Task: estimate the HSE06 hybrid DFT result for a hafnium-for-aluminum substitution complexed with a hydrogen interstitial in 2H-AlN (charge -1, spin 1/2, about C1 symmetry, nucleus: Al with 4 N at 1.87 to 1.92 Å, 2.97 Å from the atom with the most spin).
Answer: ²⁷Al quadrupolar coupling constant -1.96 MHz, EFG asymmetry parameter η 0.65, net spin within the atom's Voronoi cell 0.119 electrons, s-projected spin magnetization within the atom's PAW sphere 0.002 electrons, spin-up minus spin-down p occupation in the atom's PAW sphere 0.014 electrons and integrated d spin density inside the atomic PAW sphere 0.013 electrons

Task: estimate the r2SCAN meta-GGA result for an extra F atom in amorphous Ir45Ta55 (in one cell, at the highest saddle of the easiest endless path, with nearby atoms Ta 2.06, Ta 2.07, Ta 2.10, Ta 2.43 Å away) (remark: a learned potential made the glass).
Answer: imaginary frequency of F with host atoms frozen, lowest of three modes 47 cm-1, median of the three fluorine vibration frequencies in the frozen-host approximation 473 cm-1 and ν_max of the three F modes (host fixed) 519 cm-1

Q: What does PBEsol on r2SCAN geometries give for Ga_Ta substitutional defect in amorphous Ru37Ta37N26 (mean over sites) (remark: not checked against measurements; a learned potential made the glass; only 2 sites gave a value; sites were chosen for an easy hop of the host's atom)?
A: The defect-pair binding energy with a neighbouring V_Ta (positive: attractive, negative: repulsive) is -0.17 eV, the migration barrier into a neighboring Ta vacancy is 0.40 eV and the vacancy-hop activation energy relative to Ta self-diffusion (migration barrier difference minus binding energy) is -0.98 eV.

Task: estimate the harmonic transition-state theory on rev-vdW-DF2 result for the surface reaction CH3OH_ads → CH2OH_ads + H_ads on Mo(321) with 1.2 × 10¹⁴ cm⁻² of preadsorbed C6H6 (1.67 nm² cell) (remark: this method missed its lab check on clean surfaces' barriers).
Answer: log10 k_fwd (s⁻¹) at 200 °C 6.8, log10 k_fwd (s⁻¹) at 300 °C 7.7, log10 k_fwd (s⁻¹) at 400 °C 8.4 and log₁₀(k_−1/s⁻¹), reverse step, per site with θ = 1 for each reacting adsorbate, T = 300 °C 1.5

Task: estimate the TASK result for a Si vacancy plus 4 H atoms near the interface of Si4O5N2 on an Si(001) substrate (1.0 Å into the Si from interface 1) (remark: one site in one model; a metastable level in HSE06; the defect moves or rebonds away from this site; the same calculation in HSE06 missed its lab check).
Answer: +2/+1 trap level above the silicon valence band edge 0.19 eV

Q: What does HSE06-D3(BJ)//r2SCAN+rVV10 give for the reaction AsH3(g) → AsH2* + H* (dissociative adsorption; AsH2 goes to the In atom and H to the P atom) at two bonded surface atoms (bare In and bare P) on clean InP(111)A-(2×2) surface (1.80 nm² cell) (remark: r2SCAN+rVV10 missed its lab check on barriers)?
A: The energy barrier measured from the adsorbed state is 0.88 eV, the saddle-point energy relative to the separated reactants is 0.38 eV and the reverse barrier is 1.38 eV.

Task: estimate the r2SCAN meta-GGA result for Ga at the (10-12)[1-210] symmetric tilt grain boundary in hcp Ru (one solute atom per 0.69 nm²) (remark: only its sign was checked against measurements).
Answer: Rice-Wang embrittlement energy per solute atom, signed negative for embrittlers and positive for cohesion enhancers, solute at its lowest-energy site on either fracture surface -1.16 eV and ΔW_sep (solute at its lowest-energy fracture-surface site) -0.27 J/m²

Q: What does HSE06 on r2SCAN geometries give for an O atom (bonded to 3 Ga; 3.41 Å from the defect) at interstitial H (charge -1; as a hydroxyl; nearest metals Ga at 2.5 Å, Ga at 2.5 Å, Ga at 2.5 Å, Zn at 2.6 Å and Ga at 3.2 Å) in gallium zinc oxide (amorphous, 5 Ga per 1 Zn) (remark: such values missed their lab check; a learned potential made the glass; metals trap two of the electrons)?
A: The ¹⁷O C_Q is 4.66 MHz.

Task: estimate the transition-state theory on rev-vdW-DF2//r2SCAN+rVV10 result for the reaction O-BH2* + H2O → O-BH(OH)* + H2 (co-reactant's ligand exchange; following O-H* + BH3 → O-BH2* + H2; the grafted B is bonded to one O of the surface) on α-cristobalite SiO2(101) with 4.9 single silanols per nm² (1.63 nm² cell) (remark: r2SCAN+rVV10 missed its lab check on barriers).
Answer: base-10 logarithm of the forward reaction rate constant (s⁻¹) from the adsorbed complex at 300 °C 7.2 and base-10 logarithm of the forward reaction rate constant (s⁻¹) from the adsorbed complex at 400 °C 7.9

Q: What does HSE06 ΔSCF on r2SCAN geometries give for a tellurium-for-arsenic substitution complexed with an arsenic vacancy defect in zinc-blende GaAs (space group F-43m) (charge +2, atom: Ga with 2 As at 2.51 Å, 1 Ga at 2.83 Å and 1 Te at 2.94 Å, 1.9 Å from the defect) (remark: such values missed their lab check, which had only other elements; one k-point can split like atoms by about 0.3 eV)?
A: The Ga 2p binding energy shift with respect to the pristine bulk is 0.50 eV.

Q: What does r2SCAN meta-GGA give for Si_i at the undissociated 60° dislocation core in Si (space group Fd-3m) (Burgers vector 1/2⟨110⟩, line along ⟨110⟩, glide plane (111), core structure: glide set, with a 5/7 ring and its core atoms paired along the line, one defect per 15.4 Å of line) (remark: this method missed its lab check)?
A: The Eb to the dislocation (q = 0, Eb > 0 attractive) is 2.32 eV.

Q: What does RPBE on rescaled rev-vdW-DF2 geometries give for subsurface interstitial N under the Al/Ni-terminated NiAl(110) surface (the most weakly bound atom of an adsorbed layer of 10.0 N atoms/nm² (7 per cell), with the others left on the surface, most stable site 2.15 to 4.3 Å deep) (remark: the same calculation in rev-vdW-DF2 missed its lab check on pure metals; the layer reconstructs the surface, and other reconstructions may be lower; reference state: metastable, as a structure with a displaced host atom lies over 1 eV lower)?
A: The energy difference ΔE with respect to N at the surface adsorption site is 1.09 eV.

Task: estimate the r2SCAN meta-GGA result for a Zn atom (bonded to 4 O; 3.51 Å from the defect) at an O vacancy holding one H (charge -1; as H on metal; the missing O was bonded to 1 Ga and 3 Zn; nearest metals Ga at 1.7 Å, Zn at 1.8 Å, Zn at 2.3 Å, Zn at 2.6 Å and Zn at 3.1 Å) in gallium zinc oxide (amorphous, 1 Ga per 5 Zn) (remark: such values missed their lab check; a learned potential made the glass; it may ionize in a larger cell; metals trap two of the electrons, and in HSE06 such forms are almost never as stable as charge +1).
Answer: nuclear quadrupole coupling constant C_Q of ⁶⁷Zn -23.8 MHz and EFG asymmetry parameter η 0.49

Task: estimate the DFT (PBEsol) result for O diffusion along the coincidence interface of Ru(0001) with Si-terminated 3C-SiC(111) (matched at 4:3 surface cells, rotated by 30°, SiC strained by 1.4% and 1.4%) (remark: the same calculation in r2SCAN missed its lab check; an idealized interface).
Answer: Ea along [2-1-10], with any defect formation energy included 1.42 eV, Ea along [01-10], with any defect formation energy included 1.42 eV, activation energy in the easiest direction minus the bulk value 0.38 eV and effective boundary activation energy with segregation, Qgb + E_seg, minus the bulk activation energy (lowest-Q direction) -2.24 eV

Q: What does r2SCAN on r2SCAN+rVV10 geometries give for a surface Hf atom (bonded to 6 O; 1.7 Å below the adsorbate-free surface's top heavy atom) beside intact adsorbed hexafluoroacetylacetone (enol) on aminated monoclinic HfO2(001), with 3.8 bridging NH2 and 3.8 bridging OH per nm² (coverage 0.95 per nm²) (remark: the surface is metastable, as it has a lower form; at best metastable, as a reacted form is lower; a bond of the surface opens)?
A: The ground-state Bader charge of Hf is 2.61 e and the net Bader charge of the core-ionized hafnium atom, core-hole charge included is 2.76 e.

Q: What does DD-RSH-CAM give for an iron-for-bismuth substitution in rhombohedral Bi2Se3 (space group R-3m) (remark: this method missed its lab check)?
A: The maximum stable charge state, q_max is 0.00 e and the lowest stable charge state is -1 e.

Task: estimate the HSE06 on r2SCAN geometries result for an H atom (of a hydroxyl; nearest O at 0.974 and 2.43 Å; its O has Ga at 1.92 Å (which has 4 O), In at 2.17 Å (5 O)) at interstitial H (charge -1; as a hydroxyl; nearest metals Ga at 2.4 Å, In at 2.7 Å, In at 2.8 Å, Ga at 3.0 Å and Ga at 3.1 Å) in indium gallium oxide (amorphous, 1 In per 1 Ga) (remark: such values missed their lab check, which had only other elements; a learned potential made the glass; it may ionize in a larger cell; metals trap two of the electrons, and in HSE06 such forms are almost never as stable as charge +1).
Answer: NQCC C_Q for ²H 0.278 MHz and EFG asymmetry parameter η 0.07

Task: estimate the LAK ΔSCF on r2SCAN geometries result for the nearest metal to an H on metal at an O vacancy holding two H (charge +2) in amorphous indium gallium zinc oxide with an atomic ratio of In:Ga:Zn = 1:3:2 (remark: not checked against measurements; a learned potential made the glass; some sites include a lasting rearrangement of the glass).
Answer: Ga 2p XPS BE shift variability between sites where the probed atom is Ga (1 SD, n = 7) 0.44 eV

Q: What does r2SCAN meta-GGA give for Ru at the Cu(111)/Ta-terminated rock-salt TaN(111) coincidence interface (substituting on the most open Cu site, one solute atom per 0.72 nm², matched at 13:9 surface cells, rotated by 13.9°, TaN strained by -2.3% and -2.3%) (remark: not checked against measurements; an idealized interface, with no sites tried inside the TaN; the partner has distorted)?
A: The segregation energy relative to a substitutional site in bulk Cu (negative = favorable segregation) is -0.75 eV.

Task: estimate the PBEsol on r2SCAN geometries result for a platinum-for-carbon substitution in ZrC (space group Fm-3m) (remark: not checked against measurements).
Answer: heat of solution of platinum (references: bulk Pt, diamond-phase carbon) 3.48 eV

Task: estimate the r2SCAN ΔSCF on r2SCAN+rVV10 geometries result for a surface Zn atom (bonded to 2 O and 2 F, and to O of the adsorbate; 2.6 Å below the adsorbate-free surface's top heavy atom) beside reacted acetylacetone (enol) (split into C5H7O2 (on Zn) and H (on O)) on fluorinated wurtzite ZnO(10-10), with 11.9 F per nm² (coverage 0.75 per nm²) (remark: its lab check passed, but had no case like this; the surface is metastable, as it has a lower form; its calibration, in a metal, may not carry over; other products may be lower).
Answer: Zn 2p3/2 BE (vs. E_vac of the adsorbate-free surface, one-point calibration to experiment) 1028.57 eV

Task: estimate the r2SCAN+rVV10//rev-vdW-DF2 result for the surface reaction (CH3)2NNH2(ads) → N(CH3)2(ads) + NH2(ads) on CO-covered Rh(111) (9.9 CO per nm²) (1.01 nm² cell) (remark: the same calculation in rev-vdW-DF2 missed its lab check on clean surfaces' barriers; the surface itself rearranges; the energy of spin polarization is rev-vdW-DF2's; the layer rearranges into a higher form than its reference, and a lower one may exist; any barrier to entering the layer is left out; the saddle is mainly another motion than the bond's breaking; the slab's lower magnetic state isn't used).
Answer: Ea,app (from the gas-phase reactant) -0.27 eV

Q: What does r2SCAN meta-GGA give for a nitrogen-for-oxygen substitution complexed with an indium vacancy defect in c-In2O3 (on the In site with 6 O neighbours at a mean 2.19 Å, net spin 0 μB at charge +2 and 1 μB at charge +1) (remark: it has rearranged away from the named sites; one charge is never the lowest (negative U))?
A: The configuration coordinate displacement ΔQ for the +2/+1 transition is 2.98 amu^½ Å and the maximum displacement of any atom between the q = +2 and q = +1 geometries is 0.23 Å.

Task: estimate the r2SCAN with HSE06 band edges result for a bismuth-for-aluminum substitution in ordered Ga0.75Al0.25P (space group P-43m) (an ordered alloy).
Answer: maximum stable charge state, q_max 2 e and lowest stable charge state 0.00 e